Calculations on Lu$_6$Hf$_3$N$_{10}$ [C2/m] with DFT (r2SCAN) yield a heat of formation of -1.98 eV per atom. With r2SCAN+rVV10, we obtain for Mg3Zn12AlOF31 [Cm] an incompressibility of 118 GPa.